Calculated properties

## Al6Au3Sr2 (P31m), La-on-Sr substitution (LaSr), 1 of 6 replaced
r2SCAN results
density of states within about 0.4 eV of the Fermi level: 0.393 states/eV per atom

## Sn3Pd12Ca (P4/mmm)
r2SCAN+SOC results
density of states within about 0.4 eV of the Fermi level: 0.514 states/eV per atom

## Sn7Ir5 (I4mm)
HSE06 results
density of states within about 0.4 eV of the Fermi level: 0.291 states/eV per atom

## ordered Hf0.25Zr0.75Zn2 (P3m1)
HSE06 results
density of states within about 0.4 eV of the Fermi level: 0.789 states/eV per atom

## MgLa2Ni4Ge3 (P-4m2)
BEEF-vdW results
density of states within about 0.4 eV of the Fermi level: 0.730 states/eV per atom

## B33 PtHf (Cmcm), neutral vacant Pt site (VPt), 24-atom supercell
LDA results
density of states within about 0.4 eV of the Fermi level: 0.596 states/eV per atom

## Mo3W4Nb2 (P-3m1), neutral W antisite on the Mo site (WMo) (next to 8 W), 36-atom supercell
PBEsol results
density of states within about 0.4 eV of the Fermi level: 0.477 states/eV per atom

## RuMgO4 (Pnc2), neutral vacant Mg site (VMg), 24-atom supercell
r2SCAN results
density of states within about 0.4 eV of the Fermi level: 0.396 states/eV per atom

## Rh4MgSr (F-43m), Cu-on-Rh substitution (CuRh), 3.12% Cu substitution
r2SCAN results
density of states within about 0.4 eV of the Fermi level: 0.935 states/eV per atom

## Nb4BaLi3O12 (Im-3), neutral native O interstitial (O_i), 40-atom supercell
PBEsol results
density of states within about 0.4 eV of the Fermi level: 0.001 states/eV per atom

## Sn3RuSr (I4mm), Al-on-Sn substitution (AlSn) (6-fold site), 1 of 15 replaced
PBEsol results
remark: doubtful: the cells may differ in a second way, such as a distortion that only some of them made, so their differences needn't come from the stated change
density of states within about 0.4 eV of the Fermi level: 0.595 states/eV per atom

## NiRh4La2As3 (C222)
BEEF-vdW results
density of states within about 0.4 eV of the Fermi level: 0.819 states/eV per atom
spin polarisation near the Fermi level: -6.85 %
largest spin moment on one atom: 0.303 μB

## In2Se (P6_3/mmc), neutral vacant In site (VIn), 24-atom supercell
PBEsol results
density of states within about 0.4 eV of the Fermi level: 0.270 states/eV per atom

## Au3Pd5Rh (Imm2)
PBEsol results
density of states within about 0.4 eV of the Fermi level: 1.438 states/eV per atom
spin polarisation near the Fermi level: -8.41 %
largest spin moment on one atom: 0.452 μB
energy of mixing from RhPd8 and RhAu8 in the I4/mmm structure: -29.64 meV/atom

## CaPt7Sb2P2 (I4/mmm), neutral Sb-on-Pt antisite (6-fold site), 24-atom cell
HSE06 results
remark: doubtful: the average over energy may be far from the value at the Fermi level itself, and can even change the other way
density of states within about 0.4 eV of the Fermi level: 0.304 states/eV per atom

## RhBa2 (P4_2/mnm), neutral O interstitial defect (O_i), 24-atom supercell
r2SCAN results
density of states within about 0.4 eV of the Fermi level: 0.658 states/eV per atom